Computed values

Task: estimate the HSE06+D3(BJ) result for Nb3TiS4Se4 (P3m1) (under 6 GPa).
Answer: total magnetic moment per atom 0.22 Bohr magnetons per atom

Q: What does r2SCAN+rVV10 give for Ti2I5Br (Cm)?
A: The total magnetic moment per atom is 0.25 Bohr magnetons per atom.